Simulation summary

Crystal, Symmetry, System, Functional, Remark, Result
pseudomorphic Al on Ti(0001), -, -, RPBE, the same calculation in r2SCAN+rVV10 missed its lab check on wetting; the slab's magnetism may be an artefact, "energy per atom to add ML 1, referenced to strain-free bulk metal (negative if wetting) -0.71 eV; incremental formation energy per atom of layer 2 vs. unstrained bulk metal -0.04 eV; incremental formation energy per atom of layer 3 vs. unstrained bulk metal 0.03 eV; surface energy change Δγ at 1 ML, with the film metal referenced to its bulk -1.49 J/m²; Eb(1 ML) = (E_slab + N E_atom − EML/slab)/N 3.87 eV; energy per atom for the first ML to go subsurface, under the outermost substrate layer 0.25 eV"
β-Si3N4, P63/m, "C on Si's site next to P on Si's site, charge -3, C1 symmetry, local vibrational mode: the 3rd highest of 5 found about its light atoms, in a phonon gap", DFT (r2SCAN), "its lab check passed, but had no case like this; the defect has a further local mode, which wasn't calculated; further local modes may be missing", harmonic wavenumber ν̃ 812 cm^-1; harmonic frequency with ¹³C substituted for ¹²C at the defect C atom 806 cm^-1